At the PBEsol+DMFT level, the (001) surface of TiTaGe in I4/mmm (7.1 Å film) shows a largest long-lived d-shell local moment in the paramagnetic state of 0.293 μ_B, a highest instantaneous on-site magnetic moment of the d electrons of 1.648 μ_B and a quasi-particle mass in units of the bare band mass of 1.219.

According to optB88-vdW, Pt incorporated on the Sn sublattice in 2H-SnS2 (1 in every 9 substituted) (remark: doubtful: it includes the strain energy of another functional's geometry) has a substitution energy of -0.1 eV.

At the r2SCAN+SOC level, a neutral Rh vacancy defect (site 1 of 2) in TaRu2RhAl2 in P4mm, #99 (48-site supercell, all Δμ = 0 relative to the elemental phases) (remark: doubtful: it includes the strain energy of another functional's geometry) shows a ΔEf of 2.9 eV.

According to PBEsol+DMFT, Co2Pt2Ni3 in Cm has a largest long-lived d-shell local moment in the paramagnetic state of 1.418 μ_B, a highest instantaneous on-site magnetic moment of the d electrons of 1.833 μ_B and a quasi-particle mass in units of the bare band mass of 3.046.

At the PBEsol level, Ag2HgSnSe2Te2 in Fmm2, #42 shows a density of electronic states g(E) within roughly 0.4 eV on either side of the Fermi level of 0.170 states/eV per atom.

According to r2SCAN, V substituting for Pd in MoSi2-type Ti2Pd in I4/mmm (1 in 9) has a density of electronic states g(E) within roughly 0.4 eV on either side of the Fermi level of 0.765 states/eV per atom, a spin polarisation near the Fermi level of -5.58 %, a cell spin magnetic moment of 3.637 μ_B and a maximum local spin moment of 2.335 μ_B.

As measured, undoped CdTe (phase not stated) has a band gap of 1.5 eV (unstressed). According to r2SCAN0, Ca substituting for Cd in cinnabar CdTe in P3121 (1 in 12) has a calculated max. energy gap near EF of 2.039 eV and a calculated gap between the highest occupied and lowest unoccupied levels of 2.039 eV.

At the PBEsol level, a neutral Mg vacancy defect (next to 12 Mg) in Mg3Zr in P4/mmm, #123 (supercell size: 48 atoms, chemical potential limit: Zr-rich) shows a ΔEf of 1.0 eV.